Computed values

According to r2SCAN+SOC, In5HfLu2 [Cmmm] (remark: doubtful: it includes the strain energy of another functional's geometry) has a ΔH_mix relative to Lu3In5 (Cmmm) and Hf3In5 (Cmmm) of 17.05 meV per atom.